{"compound": "(1 1 0) tetragonal Al₂VTi surface", "space_group": "P4/mmm", "system": "9.6 Å thick film", "method": "TM", "work function [eV]": 4.17}
{"compound": "monoclinic NbOBrI₂", "space_group": "C2/m", "system": "neutral V_Br, 30-site supercell", "method": "PBEsol", "net spin magnetisation per cell [μB]": 1}
{"compound": "monoclinic SnMg₄GeO₈", "space_group": "Cm", "method": "MACE-MPA-0 (machine-learned potential)", "highest Gamma-point phonon wavenumber of the calculated cell [cm^-1]": 667.1}
{"compound": "hexagonal MnZr₃Sc₃Sb₂", "space_group": "P6̄2m", "system": "neutral V_Sb, 27-site supercell", "method": "r²SCAN", "DOS within ~0.4 eV of EF [states/eV per atom]": 0.845, "spin polarisation of the electronic states near the Fermi level [%]": 26.60, "net spin magnetisation per cell [μB]": 5.89, "largest on-site spin moment [μB]": 3.064}
{"compound": "BeZn2STe2", "space_group": "P63mc", "system": "(10-10) surface, 6.9 Å film", "method": "r²SCAN", "EA [eV]": 3.35}
{"compound": "hexagonal AlRuTi₄N₂", "space_group": "P6̄m2", "method": "PET-OMAD-S (machine-learned potential)", "E_f [eV atom⁻¹]": -1.25}
{"compound": "(1 0 0) monoclinic Mo₃Ta₄ surface", "space_group": "C2/m", "system": "5.1 Å thick film", "method": "r²SCAN+rVV10", "remark": "doubtful: it includes the strain energy of another functional's geometry", "surface energy σ [J/m²]": 3.33}
{"compound": "tetragonal YLaCa₂", "space_group": "P4mm", "method": "MS-PBEl", "remark": "doubtful: it includes the strain energy of another functional's geometry", "E_f [eV atom⁻¹]": 0.06}
{"compound": "Na3YCl6", "space_group": "R-3", "method": "WC", "reciprocal of the direction-averaged inverse hole effective mass [m_0]": 1.237}
{"compound": "orthorhombic VMg₂O₃", "space_group": "Immm", "system": "neutral Vac_Mg, 48-site supercell", "method": "PBEsol", "remark": "doubtful", "net spin magnetisation per cell [μB]": 0.204, "largest on-site spin moment [μB]": 2.023}
{"compound": "hexagonal InAuTi₄N₂", "space_group": "P6̄m2", "system": "neutral V_N, 32-site supercell", "method": "r²SCAN", "DOS within ~0.4 eV of EF [states/eV per atom]": 0.545}
{"compound": "(112̄0) rhombohedral Al₃Cu₄ surface", "space_group": "R3m", "system": "5.4 Å thick film", "method": "PBEsol", "DOS within ~0.2 eV of EF [states/eV per atom]": 0.426}